Calculations on monoclinic LaYTa₂O₈ (C2) with MACE-MPA-0 (machine-learned potential) yield a lowest optical phonon at the zone centre (negative if imaginary) of 96.64 cm⁻¹.

Calculations on monoclinic ordered Zr₀.₅Ti₀.₅Te₂ (P2/m) with HSE06+D3(BJ) yield a lowest optical phonon at the zone centre (negative if imaginary) of 62.14 cm⁻¹.

With Stillinger-Weber (force field), we obtain for rhombohedral Cd₃HgSeTe₃ (R3m) an elastic constant C44 of 18.26 GPa, a Poisson's ratio (Hill average) of 0.305, a longitudinal speed of sound in a polycrystal of 3.347 km/s, a transverse speed of sound in a polycrystal of 1.774 km/s and an elastic Debye temperature of 185.3 K.

Calculations on rhombohedral Hf₂AlC (R3m) (using the Hf₂GaC cell parameters) with PBEsol yield a density of states within about 0.2 eV of the Fermi level of 0.280 states/eV per atom and a mean Fermi velocity of 5.550 10⁵ m/s.